DFT results

## Sc3As2Se [P6_3/mmc], uniaxial ε_[0001] = +3%, ε⊥ = 0
vdW-DF-cx results
average DOS within approximately ±0.4 eV of the Fermi level: 0.350 states/eV per atom